According to transition-state theory on HSE06-D3(BJ)//r²SCAN+rVV10, the reaction Si-H* + TiBr4 → Si-TiBr3* + HBr on Si(100)-(2×1), with one H on each dimer atom (1.18 nm² cell, gas at 10 Pa) (remark: r2SCAN+rVV10 missed its lab check on sticking probabilities; with estimated vibrations) has a log10 of the net rate per site in s⁻¹, ignoring competing reactions (150 °C) of -10.9, a log10 of the net rate per site in s⁻¹, ignoring competing reactions (250 °C) of -9.0, a log10 of the net rate per site in s⁻¹, ignoring competing reactions (350 °C) of -7.6 and a log10 of the net rate per site in s⁻¹, ignoring competing reactions (450 °C) of -6.6.

According to HSE06 on r²SCAN geometries, an In atom (neighbours O at 2.05, 2.08 and 2.08 Å; nearest metal In at 3.21 Å; 3.77 Å from the defect) with the most spin in its sphere at an O vacancy holding one H (charge 0; as H on metal; the missing O was bonded to 3 In; nearest metals In at 2.1 Å, In at 2.1 Å, In at 3.1 Å, In at 3.7 Å and Ga at 3.7 Å) in a-InGaZnO (In:Ga:Zn = 10:1:1) (remark: not checked against measurements; a learned potential made the glass; it may ionize in a larger cell; this method's Ga and In couplings were 30 to 70% too small in two measured radicals; the isotropic part lacks core polarization; this form is never the stable one in HSE06) has an isotropic ¹¹⁵In hyperfine coupling of 5366 MHz, a principal ¹¹⁵In hyperfine value (smallest in size) of 5291 MHz, a principal ¹¹⁵In hyperfine value (middle in size) of 5293 MHz and a principal ¹¹⁵In hyperfine value (largest in size) of 5515 MHz.

At the optB88-vdW//rev-vdW-DF2 level, the reaction Ir(PF3)2* → Ir(PF3)* + PF3* on Ir(111) (remark: this method puts whole depositions too far uphill) shows a reaction energy (each species adsorbed separately) of 0.06 eV.

At the GGA-PBEsol level, Pca2₁ Hf0.5Zr0.5O2 with 12.5% V on cation sites and 6.25% N on anion sites (0 GPa, Hf14Zr14V4O60N4 quasirandom supercell, single configuration) (remark: not checked against measurements) shows a lattice constant a of 5.287 Å, a lattice constant b of 5.005 Å and a lattice constant c of 5.047 Å.

According to ωB97M-V//r²SCAN+rVV10, the reaction O-[C3H7Cl2Si]* + HfCp(NMe2)3 → O-Hf(C5H5)(NMe2)2* + [C3H7Cl2Si]NMe2* (HfCp(NMe2)3 = (cyclopentadienyl)tris(dimethylamido)hafnium) at a full inhibitor layer of trichloro(propyl)silane (bound by Si(nPr)Cl3 + H* → SiC3H7Cl2* + HCl; 2.5 per nm²), less one molecule per cell, on amorphous HfO2 surface bearing 6.7 OH groups per nm² (in-plane cell area 1.19 nm²) (remark: not checked against measurements; one patch of a glass that a learned potential made; other bonds change too) has a reaction energy (from the separated reactants to the adsorbed products) of -1.15 eV.

At the PBE0-D3(BJ)//ωB97X-D3(BJ) level, electron-induced dipolar dissociation (DD) of an isolated Al(OH) molecule into Al⁺ and [OH]⁻ (remark: not checked against measurements) shows a thermochemical threshold energy at 0 K of 9.91 eV.

According to r²SCAN+rVV10, HfCl4 adsorbed on dimerized (100) face of Si0.5Ge0.5 (2×1 reconstruction, every dimer atom singly H-terminated) (in-plane cell area 1.22 nm²) (remark: not checked against measurements; one random arrangement of the alloy) has a molecular adsorption energy (negative if bound) of -0.51 eV.

At the HSE06 on r²SCAN+rVV10 geometries level, single-layer MoSe2 stacked on polar single-layer CuBiP2Se6 (2×2 on 1×1 supercell, polar layer strained to match, polarization pointing away from MoSe2, which sits on the Cu-free side) (remark: not checked against measurements) shows a valence band maximum relative to the vacuum above (at K in the supercell's folded zone) of -5.728 eV, a share of the valence band maximum on layer 1 from the bottom of 0.00 %, a share of the valence band maximum on layer 2 from the bottom of 100 %, a conduction band minimum relative to the vacuum above (at Γ in the supercell's folded zone) of -4.156 eV, a share of the conduction band minimum on layer 1 from the bottom of 99 % and a share of the conduction band minimum on layer 2 from the bottom of 1 %.

According to r²SCAN+rVV10, the acetic acid/Ru(0001) adsorption system with a clean substrate surface (molecularly adsorbed at 0.99 per nm²) has a net Bader charge on the adsorbate of -0.04 e and a work function change on adsorption of -1.01 eV.

According to HSE06+rVV10 on r²SCAN+rVV10 geometries, isolated K atom on substrate-free 1H-MoTe2 single layer with a through-thickness Te divacancy, one Te atom missing from each face at the same lateral site (adatom at its adsorption site, supercell with 61 sheet atoms) has a highest filled level relative to the vacuum (on the atom's side) of -4.50 eV and a lowest empty level relative to the vacuum (on the atom's side) of -3.39 eV.

According to CCSD(T)//ωB97X-D3(BJ), the gas-phase dissociative electron attachment e⁻ + 1,3,5-C6H3F3 → C6H2F3⁻ (SMILES Fc1[c]c(F)cc(F)c1) + H (parent molecule: 1,3,5-trifluorobenzene) (remark: not checked against measurements) has a thermochemical threshold energy at 0 K of 2.43 eV.

According to TASK on r²SCAN geometries, the F-43m SiGe host with carbon incorporated at 1.56% of the silicon lattice positions (3.7×10²⁰ cm⁻³) (chemically ordered alloy, periodic neutral impurities, r2SCAN lattice of the undoped host, spin-orbit coupling neglected) (remark: not checked against measurements) has a shift of the valence band edge on doping (aligned at the host's cores) of -0.002 eV, a spectral weight kept by the valence band edge of 99 %, a share of the valence band edge on C of 0.7 %, a shift of the conduction band edge on doping (aligned at the host's cores) of -0.011 eV, a spectral weight kept by the conduction band edge of 94 % and a share of the conduction band edge on C of 2.3 %.

At the rev-vdW-DF2 level, SiH2SiH2 adsorbed on Si-terminated ZrSi2(021) (axes c < a < b) (remark: this method missed its lab check) shows a formation energy (against SiH4(g) and H2(g)) of -1.99 eV.

At the DD-PBE0 on HSE06 geometries level, a substitutional magnesium atom in cubic carbon (#227) (charge -1, spin 1/2, about C3v symmetry, nucleus: C with 3 C at 1.48 to 1.49 Å and 1 Mg at 1.88 Å, with the most spin) shows an isotropic ¹³C hyperfine coupling a of 68.3 MHz, an axial ¹³C hyperfine coupling b (A∥ = a + 2b) of 61.4 MHz and a net spin on the atom (in its Voronoi cell) of 0.493 electrons.

At the r²SCAN ΔSCF level, a Ga atom (neighbours O at 1.81, 1.87 and 1.93 Å; H at 1.56 Å; nearest metal Zn at 2.87 Å; 1.56 Å from the defect) at an O vacancy holding one H (charge +1; as H on metal; the missing O was bonded to 1 In, 1 Ga and 1 Zn; nearest metals Ga at 1.9 Å, Zn at 2.3 Å, In at 2.6 Å, Zn at 3.0 Å and In at 3.5 Å) in a-InGaZnO (In:Ga:Zn = 4:2:3) (remark: not checked against measurements; a learned potential made the glass; without the cell's charged background, about 0.2 eV higher per unit of positive charge) shows a core-level Ga 2p binding-energy shift (relative to its element's mean in the defect-free film) of 0.21 eV.

At the ωB97M-V//ωB97X-D3(BJ) level, the gas-phase dissociative electron attachment e⁻ + MoCl4(NCMe) → MoCl4⁻ + MeCN (NCMe: acetonitrile) (remark: not checked against measurements) shows a thermochemical threshold energy at 0 K of -2.11 eV.